Relaxed structures from a DFT study of a C dangling bond (backed by three Si) near the interface of SiO2 on the polar faces of 4H-SiC (model 3)

They can include metastable forms and reference structures, such as a clean host or a free molecule. Learned potentials proposed many of the starting structures, and made any amorphous part.

A reaction's end (C91H8O62Si119, charge +1, net moment 1 μB), relaxed in HSE06:
280
Lattice="11.0972 0 0 -0.4268 11.089 0 -0.2774 0.1456 26.3739" pbc="T T T"
C 4.121 4.494 0.608
C 1.248 5.102 0.561
C 3.27 7.493 0.58
C 8.021 0.782 0.673
C 5.021 1.525 0.704
C 7.121 3.762 0.678
C 5.501 9.647 0.681
C 0.036 0.051 0.751
C 1.953 2.176 0.758
C 9.279 5.963 0.791
C 6.303 6.707 0.765
C 0.336 8.168 0.792
C 8.508 8.976 0.817
C 2.404 10.413 0.833
C 10.097 2.999 0.893
Si 9.749 1.234 1.283
Si 6.729 2.022 1.315
Si 3.713 2.749 1.251
Si 8.81 4.239 1.334
Si 5.843 4.978 1.313
Si 2.903 5.765 1.259
Si 5.01 7.948 1.307
Si 4.182 10.885 1.289
Si 0.703 3.448 1.36
Si -0.237 6.568 1.445
Si 7.999 7.216 1.364
Si 2.039 8.665 1.383
Si 10.215 9.459 1.421
Si 7.165 10.181 1.372
Si 1.621 0.535 1.631
C 9.722 1.266 3.211
C 6.721 2.019 3.2
C 3.717 2.76 3.168
C 0.745 3.502 3.236
C 8.84 4.239 3.227
C 5.85 4.978 3.196
C 2.871 5.73 3.16
C 8.008 7.214 3.238
C 5.002 7.94 3.198
C 7.16 10.158 3.241
C 4.162 10.887 3.199
C -0.092 6.443 3.253
C 2.034 8.666 3.26
C 10.174 9.422 3.288
C 1.609 0.541 3.416
Si 8.429 2.502 3.845
Si 5.432 3.252 3.827
Si 2.461 3.999 3.835
Si 4.579 6.215 3.833
Si 6.295 0.295 3.853
Si 3.341 1.046 3.894
Si 0.304 1.784 3.916
Si 10.55 4.716 3.875
Si 7.56 5.475 3.853
Si 1.622 6.949 3.879
Si 9.705 7.706 3.897
Si 6.712 8.434 3.859
Si 3.74 9.171 3.869
Si 8.868 10.646 3.887
Si 0.765 9.886 3.957
C 6.297 0.29 5.74
C 8.432 2.508 5.735
C 5.438 3.253 5.718
C 2.458 4 5.729
C 7.571 5.473 5.737
C 4.579 6.214 5.723
C 6.716 8.424 5.743
C 3.325 1.043 5.772
C 0.316 1.786 5.786
C 10.567 4.737 5.753
C 1.607 6.948 5.758
C 9.718 7.689 5.77
C 3.735 9.171 5.755
C 0.757 9.898 5.82
C 8.864 10.641 5.768
Si 1.608 0.551 6.412
Si 9.708 1.281 6.39
Si 6.718 2.018 6.355
Si 3.738 2.771 6.374
Si 0.755 3.511 6.391
Si 8.856 4.239 6.364
Si 5.858 4.98 6.354
Si 2.884 5.718 6.381
Si -0.097 6.46 6.397
Si 8 7.197 6.376
Si 5.008 7.933 6.376
Si 2.038 8.668 6.418
Si 10.141 9.414 6.422
Si 7.15 10.145 6.379
Si 4.168 10.892 6.389
C 6.717 2.015 8.229
C 3.73 2.77 8.248
C 8.869 4.245 8.236
C 5.858 4.983 8.232
C 8.011 7.2 8.249
C 1.602 0.552 8.297
C 9.713 1.276 8.257
C 0.759 3.511 8.271
C 2.879 5.722 8.263
C -0.092 6.472 8.276
C 5.006 7.93 8.257
C 2.032 8.671 8.297
C 10.142 9.415 8.302
C 7.153 10.136 8.257
C 4.159 10.888 8.263
Si 7.152 3.75 8.835
Si 10.986 0.055 8.935
Si 8.005 0.779 8.864
Si 5 1.534 8.874
Si 2.038 2.28 8.923
Si 10.144 3 8.877
Si 4.149 4.486 8.891
Si 1.178 5.236 8.916
Si 9.296 5.976 8.883
Si 6.305 6.709 8.869
Si 3.304 7.435 8.927
Si 8.44 8.913 8.925
Si 5.441 9.654 8.887
Si 2.455 10.399 8.921
Si 0.327 8.193 8.951
C 7.999 0.767 10.729
C 10.145 2.99 10.748
C 7.158 3.753 10.692
C 6.314 6.713 10.739
C 10.979 0.064 10.838
C 4.989 1.533 10.75
C 2.041 2.288 10.824
C 4.14 4.488 10.776
C 1.173 5.241 10.808
C 9.316 5.982 10.76
C 3.294 7.431 10.829
C 8.452 8.902 10.83
C 5.438 9.647 10.765
C 2.451 10.405 10.808
C 0.333 8.209 10.863
Si 6.718 2.019 11.277
Si 8.877 4.245 11.305
Si 5.87 4.984 11.3
Si 1.603 0.559 11.439
Si 9.662 1.292 11.427
Si 0.735 3.515 11.41
Si 8.02 7.156 11.435
Si 5.02 7.916 11.389
Si 7.151 10.136 11.385
Si 4.168 10.89 11.391
Si 3.758 2.778 11.47
Si 2.868 5.701 11.477
Si -0.09 6.478 11.464
Si 2.047 8.697 11.494
Si 10.146 9.437 11.516
C 6.713 1.998 13.082
C 8.905 4.257 13.123
C 5.852 4.99 13.111
C 1.603 0.594 13.317
C 9.606 1.305 13.347
C 0.705 3.524 13.285
C 5.026 7.882 13.257
C 7.138 10.11 13.254
C 4.189 10.886 13.27
C 3.793 2.785 13.442
C 2.861 5.68 13.429
C -0.064 6.492 13.377
C 8.025 7.107 13.354
C 2.08 8.727 13.424
C 10.153 9.464 13.47
Si 6.323 0.335 13.766
Si 0.235 1.801 13.836
Si 8.278 2.658 13.847
Si 6.739 8.352 13.835
Si 3.358 1.027 13.914
Si 5.647 3.304 13.877
Si 10.509 4.765 13.884
Si 7.533 5.265 13.868
Si 4.63 6.14 13.858
Si 2.385 3.917 14.034
Si 1.648 7.002 14.032
Si 9.711 7.687 14.007
Si 3.856 9.164 13.958
Si 8.775 10.664 13.991
Si 0.805 9.999 14.065
C 7.159 3.733 15.088
O 6.454 0.559 15.378
O 0.085 1.877 15.445
O 3.419 0.846 15.534
O 10.202 4.84 15.513
O 4.853 5.932 15.466
H 9.692 7.658 15.488
O 6.708 8.248 15.457
O 4.233 9.141 15.585
O 8.457 10.677 15.622
O 2.046 3.64 15.662
O 1.768 7.205 15.666
O 1.012 10.253 15.706
H 7.162 3.727 16.173
Si 7.111 11.098 16.442
Si 1.009 2.656 16.51
Si 5.554 8.739 16.48
Si 2.393 0.177 16.589
Si 10.512 4.893 17.097
Si 4.707 6.044 17.062
Si 1.86 6.766 17.221
O 1.699 1.457 17.325
O 6.302 9.945 17.263
O 7.911 1.191 17.457
O 0.004 3.441 17.502
O 0.584 5.886 17.492
O 3.172 5.882 17.477
O 5.216 7.527 17.491
O 5.498 4.857 17.795
O 2.712 10.545 17.814
O 9.329 5.495 18.031
O 1.828 7.857 18.414
Si 7.604 1.66 18.947
O 7.032 3.167 18.993
Si 5.728 4.098 19.197
Si 9.63 6.278 19.444
O 10.517 7.651 19.432
Si 2.582 10.539 19.425
O 4.471 3.179 19.64
O 6.538 0.676 19.683
Si 0.918 8.222 19.713
O 8.998 1.601 19.771
O 1.166 9.83 19.844
O 3.836 9.625 19.919
O 8.183 6.698 20.006
O 3.067 0.943 20.071
O 6.005 5.212 20.332
O 10.409 5.187 20.373
O 5.875 7.864 20.514
Si 3.856 2.179 20.765
Si 6.78 6.554 20.776
Si 4.782 8.939 21.032
O 1.371 7.62 21.164
Si 6.289 0.598 21.29
Si 9.06 1.678 21.374
O 5.037 1.538 21.67
O 5.594 10.158 21.745
O 2.943 3.048 21.776
O 9.444 3.166 21.821
Si 10.363 4.484 21.82
O 10.123 0.641 22.001
O 7.613 1.232 21.976
O 2.814 5.703 22.103
O 3.819 8.142 22.051
Si 2.481 7.28 22.285
O 0.709 4.151 22.441
O 7.122 6.382 22.358
Si 2.306 4.258 22.618
O 9.646 5.522 22.812
O 8.773 9.62 23.277
Si 8.254 5.988 23.423
Si 9.506 11.056 23.442
O 2.034 7.588 23.86
O -0.124 11.046 24.121
O 2.699 4.21 24.22
O 8.67 7.264 24.312
Si 8.078 8.731 24.43
O 9.026 0.802 24.478
O 7.744 4.935 24.515
O 5.274 4.105 24.617
O 6.473 8.633 24.55
O 7.162 2.435 24.672
O 3.973 9.113 24.693
O 5.95 11.115 24.683
O 4.102 6.406 24.777
Si 3.187 7.732 25.034
Si 3.929 4.822 25.103
Si 7.594 0.992 25.189
Si 6.759 3.875 25.194
Si 5.393 9.682 25.198
Si 0.819 0.407 25.566
O 1.358 1.979 25.735
O 8.571 9.395 25.815
O 1.738 10.564 25.803
H 4.75 1.654 25.98
H 1.334 4.768 26.002
H 6.051 6.858 26.045
H 9.021 6.16 26.076
H 0.03 8.324 26.071
H 0.297 5.874 26.313
